First-principles data

1. gaseous SiF2(NCO), name: difluoro(isocyanato)silicon: binary-encounter-Bethe (BEB) theory on G0W0 levels//ωB97X-D3(BJ) (remark: this method missed its lab check) peak electron-impact total ionization cross section (TICS) 9.11 Å²
2. tetragonal W2N of β-Mo2N type, bare (001) surface, ordered monolayer of the phosphonic acid C6H7O3P (R-PO(OH)2 → RPO3H* + ½ H2, R = phenyl), 3.64 molecules/nm², 2 per cell: optB88-vdW on rev-vdW-DF2 geometries (remark: not checked against measurements; noisy by about 0.05 eV) work function of the bare surface 4.23 eV
3. amorphous oxide of In and Ga in the atomic ratio 1:2, Ga atom (bonded to 4 O at 1.82 to 1.87 Å), pristine, quenched model 6: r2SCAN (remark: such values missed their lab check; a learned potential made the glass) C_Q(⁷¹Ga) -19.1 MHz, EFG asymmetry parameter η 0.44
4. Si(100)-(2×1) surface with one NH2 and one H per dimer (all NH2 on the same side of the dimer row), etch step (*Si)2(*SiH)Si(NH2) + HBr(g) → (*Si)2(*SiH)SiBr + NH3(g) (HBr replacing NH2), lateral cell size: 1.18 nm²: r2SCAN+rVV10 (remark: not checked against measurements) E(separated products) − E(separated reactants) -0.78 eV, energy of reaction from infinitely separated reactants to surface-bound products prior to desorption -1.02 eV, desorption energy E_des of the volatile product 0.24 eV